Computed values

Within r2SCAN+rVV10, BeB10C4 (C2, no. 5) is found to have an elastic shear modulus of 215 GPa and a Young's modulus of elasticity of 492 GPa.

Within r2SCAN+rVV10, the calcium gadolinium thorium arsenide CaGd2ThAs4 (P2/m, no. 10) (remark: the magnetic order is undecided) is found to have a magnetic moment per atom of 1.75 μ_B/atom.

Within HSE06 hybrid DFT, GeSiO4 (Cmmm, no. 65) is found to have a theoretical min. direct gap of 5.37 eV and a theoretical energy gap including spin-orbit interaction of 5.37 eV.

Within r2SCAN+rVV10, AgTe (P-3m1) is found to have a magnetic moment per atom of 0.00 μ_B/atom.

the strontium niobium oxide Sr6Nb7O21 (R-3, no. 148) was studied in r2SCAN+rVV10, where its magnetic moment per atom equals 0.00 μ_B/atom.

Within r2SCAN meta-GGA, Ca2Ta2O7 (Imma) is found to have an elastic shear modulus of 98 GPa and a Young's modulus of elasticity of 243 GPa.

the barium manganese titanium oxide Ba2MnTiO6 (Fm-3m, no. 225) was studied in r2SCAN+U, where its largest site-resolved magnetic moment equals 2.64 μB, its magnetisation μ0M equals 0.00 T and its energy gain of the FM state over the most stable alternative spin configuration equals -14 meV per magnetic atom.

Within DD-r2SCANH with spin-orbit coupling, the niobium molybdenum oxide Nb2MoO8 (Cm, no. 8) is found to have a theoretical band gap Eg of 3.14 eV.

Within r2SCAN meta-GGA, ScY2H3O3 (Imm2, no. 44) (temperature: 300) is found to have a LTC in the direction of easiest heat flow at 300 K from the phonon Boltzmann equation at the r2SCAN level of 12.83 W/mK, a direction-averaged phonon thermal conductivity of the isotopically pure crystal at 300 K from the Boltzmann transport equation with r2SCAN of 12.63 W/mK, a four-phonon scattering rate of heat-carrying phonons normalized to their total rate at 300 K (Boltzmann equation, r2SCAN functional) of 4.2 %, a phonon mean free path at which the normalized cumulative κL reaches 0.5 (BTE with r2SCAN, T = 300 K) of 72.7 nm, a lattice contribution to the thermal conductivity along a at 300 K (Boltzmann transport, r2SCAN functional) of 12.64 W/mK and a lattice contribution to the thermal conductivity along b at 300 K (Boltzmann transport, r2SCAN meta-GGA) of 12.40 W/mK.

Cu2Si2As3P (P21/m, no. 11) was studied in r2SCAN, from the Fermi surface, where its average plasma frequency equals 1.14 eV.

zeta-Fe2N-type W2C was studied in the Boltzmann equation for a metal (on r2SCAN's electron-phonon coupling, with PBEsol's spin-orbit correction), where its electron MFP at 300 K (r²SCAN, incl. SOC correction if any) equals 3.1 nm, its ρph(300 K) from r2SCAN with any SOC correction equals 45.88 uOhm cm, its ρ(300 K) for 8 nm × 8 nm wire (r2SCAN, SOC-corrected where applicable) equals 51.8 uOhm cm, its Drude relaxation time at 300 K (r2SCAN, with any spin-orbit correction) equals 5.7 fs, its resistivity anisotropy ρ_max/ρ_min (r2SCAN, with any spin-orbit correction) equals 1.55 and its r2SCAN electron-phonon resistivity at 300 K in the lowest-resistivity direction, including any SOC correction equals 39.65 uOhm cm.

Within r2SCAN+U, the magnesium iron aluminum oxide Mg2FeAl3O8 (Imm2, no. 44) is found to have a bulk modulus B of 203 GPa.

the lead hafnium titanium oxide Pb2HfTiO6 (R3, no. 146) was studied in r2SCAN meta-GGA, where its E_f equals -2.64 eV per atom.

Within r2SCAN meta-GGA, famatinite Ga3InAs4 is found to have a clamped-ion permittivity ε∞ computed with the r2SCAN functional of 12.13.

ScSiTe3 (R-3, no. 148) was studied in HSE06+D3 (remark: with a line 87% as strong at 154 cm⁻¹), where its position of the strongest Raman peak (HSE06) equals 125 cm^-1.

the scandium hafnium technetium oxide ScHf4Tc3O (P4/mmm, no. 123) was studied in r2SCAN meta-GGA, where its E_f equals -1.04 eV per atom.

Within r2SCAN meta-GGA, the magnesium titanium oxide MgTi4O3 (R-3m, no. 166) is found to have a ⟨ε2^inter⟩ (λ = 800–2500 nm) of 18.6, an average C_abs/V of a small sphere in water (λ = 700–1350 nm) of 5.2 μm² per μm³ and an average C_abs/V of a small sphere in water (λ = 400–700 nm) of 16.2 μm² per μm³.

The (0 1 1) face of yttrium nickel indium oxide YNi2InO7 (Imma, no. 74) (without spin polarization) was studied in r2SCAN+U (remark: may be polar), where its γ_surf equals 1.45 J/m².

Ba2Sn (C2/m) was studied in HSE06 hybrid DFT, where its E_f equals -0.66 eV per atom.

The (0001) face of In2Ni3S2 shandite (without spin polarization) was studied in r2SCAN meta-GGA, where its γ_surf equals 0.59 J/m².

Within r2SCAN meta-GGA, BePo (P63mc, no. 186) (temperature: 300) is found to have a LTC in the direction of easiest heat flow at 300 K from the phonon Boltzmann equation at the r2SCAN level of 36.17 W/mK, a direction-averaged phonon thermal conductivity of the isotopically pure crystal at 300 K from the Boltzmann transport equation with r2SCAN of 35.63 W/mK, a four-phonon scattering rate of heat-carrying phonons normalized to their total rate at 300 K (Boltzmann equation, r2SCAN functional) of 10.1 %, a phonon mean free path at which the normalized cumulative κL reaches 0.5 (BTE with r2SCAN, T = 300 K) of 114.1 nm, a lattice contribution to the thermal conductivity along a at 300 K (Boltzmann transport, r2SCAN functional) of 36.17 W/mK and a lattice contribution to the thermal conductivity along b at 300 K (Boltzmann transport, r2SCAN meta-GGA) of 36.17 W/mK.

Within Boltzmann equation in r2SCAN, the strontium aluminum oxide Sr3Al2O6 (R3c, no. 161) (temperature: 300) is found to have a directionally averaged lattice thermal conductivity κL at 300 K from the r2SCAN phonon BTE of 1.05 W/mK, a r2SCAN average phonon linewidth-to-frequency ratio at 300 K of 6.4 % and a relative coherence contribution to the lattice thermal conductivity at 300 K (r2SCAN) of 65 %.

the yttrium zirconium nickel antimonide YZr3Ni5Sb5 (P1, no. 1) was studied in r2SCAN meta-GGA, where its theoretical density equals 7.38 g/cm³, its formation energy with respect to competing phases equals 10 meV/atom and its cohesive energy (E_coh) equals 4.86 eV per atom.

Lu3O4F (C2, no. 5) was studied in r2SCAN meta-GGA, where its theoretical density equals 8.75 g/cm³ and its cohesive energy (E_coh) equals 6.99 eV per atom.